[HSE06] CsRbHOCl (P1), biaxially strained by +0.75% in the (001) plane: calculated energy band gap = 4.6 eV